{"compound": "C-type yttrium oxide", "system": "Ca at the Y position complexed with Ge at the Y position, charge +1, spin 1/2, on the Y site with 6 O at a mean 2.28 Å and the Y site with 6 O at a mean 2.28 Å, about C1 symmetry, nucleus: O with 1 Ge at 1.81 Å and 3 Y at 2.46 to 2.68 Å, 2.76 Å from the atom with the most spin", "method": "HSE06", "integrated p spin density inside the atomic PAW sphere [electrons]": 0.046}